Computed values

compound; space group; system; functional; result
chalcopyrite MgSiAs2; -; +0.75% shear strain between [100] and [001]; HSE06; "mean nearest-neighbour (NN) spacing 2.419 Å; smallest first-neighbour distance of silicon 2.353 Å; maximum first-shell bond length around silicon 2.359 Å"
monoclinic V3WO8; P2/m; +2.4% shear strain between [010] and [001]; PBEsol; "mean nearest-neighbour (NN) spacing 1.906 Å; smallest first-neighbour distance of tungsten 1.915 Å; maximum first-shell bond length around tungsten 2.007 Å"
triclinic C14H4S12; P-1; +2.4% biaxial strain in the (010) plane, other dimensions held; r2SCAN+D3(BJ); "mean nearest-neighbour (NN) spacing 1.439 Å; smallest first-neighbour distance of hydrogen 1.085 Å; maximum first-shell bond length around hydrogen 1.085 Å"
orthorhombic Al3B2As5; Imm2; on the lattice of Ga3B2As5; HSE06; "mean nearest-neighbour (NN) spacing 2.203 Å; average distance from the Al site to its 4 nearest neighbors 2.425 Å"
Sr2CoAl; R3m; on the lattice of Sr2PdAl; r²SCAN; "mean nearest-neighbour (NN) spacing 2.901 Å; average distance from the Co site to its 3 nearest neighbors 2.529 Å"
rhombohedral VNbCu2O6; R3; -4.5% uniaxial strain along [0001], other dimensions held; r²SCAN; "mean nearest-neighbour (NN) spacing 1.882 Å; smallest first-neighbour distance of copper 2.009 Å; maximum first-shell bond length around copper 2.240 Å"
VRh; Cmmm; -2.25% uniaxial strain along [010], other dimensions held; r²SCAN; "mean nearest-neighbour (NN) spacing 2.468 Å; smallest first-neighbour distance of vanadium 2.329 Å; maximum first-shell bond length around vanadium 2.794 Å"
ZrSe2; -; 2D sheet, on the lattice of ZrS2; r²SCAN; "mean nearest-neighbour (NN) spacing 2.673 Å; thickness t measured between outermost atomic centres 3.226 Å; average distance from the Se site to its 3 nearest neighbors 2.673 Å"
trigonal Bi2Sb4SeTe8; P3m1; +6.75% shear strain between [1-100] and [11-20]; HSE06+D3; "mean nearest-neighbour (NN) spacing 2.959 Å; smallest first-neighbour distance of bismuth 3.006 Å; maximum first-shell bond length around bismuth 3.232 Å"
monoclinic Na2Se5; C2/m; +0.75% shear strain between [001] and [010]; HSE06; "mean nearest-neighbour (NN) spacing 2.590 Å; smallest first-neighbour distance of sodium 3.025 Å; maximum first-shell bond length around sodium 3.616 Å"
orthorhombic Fe2NbZrP2; Pmn2_1; +4.5% shear strain between [001] and [010]; r²SCAN; "mean nearest-neighbour (NN) spacing 2.361 Å; smallest first-neighbour distance of iron 2.217 Å; maximum first-shell bond length around iron 2.534 Å"
vacancy-ordered double perovskite PtRb2Cl6; -; +1% biaxial strain in the (001) plane, other dimensions held; r²SCAN; "mean nearest-neighbour (NN) spacing 2.607 Å; smallest first-neighbour distance of platinum 2.336 Å; maximum first-shell bond length around platinum 2.337 Å"